{"compound": "Zr2Rh2Ag (100)", "space_group": "P4/mbm", "system": "film thickness 3.7 Å", "method": "WC", "remark": "doubtful", "density of states N(E) averaged over approximately EF ± 0.2 eV [states/eV per atom]": 0.818}